formula & space group & case & functional & remark & A_iso(¹⁷⁷Hf) [MHz] & ¹⁷⁷Hf dipolar HFC A_dip (A∥ = A_iso + 2A_dip) [MHz] \\
\hline
monoclinic HfO2 & P21/c & S_O-Ba_Hf complex, charge -1, spin 1/2, on the O site with 3 Hf at a mean 2.08 Å, about C1 symmetry, nucleus: Hf with 7 O at 2.05 to 2.24 Å and 1 S at 2.71 Å, 2.71 Å from the atom with the most spin & HSE06 & this charge is never the stable one; the isotropic part lacks core polarization & -11.4 & 0.32 \\